First-principles data

When PdGeS in No. 29 is calculated with TM, the calculated electronic gap between occupied and empty levels is 0.193 eV.
When chlorine on the fluorine site (Cl_F) (site 1 of 2) in a sheet of TaPdF6 (1 out of 24) is calculated with vdW-DF3-opt1, the E_vac − EF is 6.4 eV.
We ran r2SCAN on the (101) surface plane of Zn2La3 in No. 139 (3.7 Å thick film) and found that its density of states within about 0.2 eV of the Fermi energy is 1.455 states/eV per atom.
When gallium on the aluminum site (Ga_Al) (site 1 of 3) in Al4Pt3IrY2 in No. 115 (1 out of 16) is calculated with r2SCAN, the substitutional energy is 0.4 eV.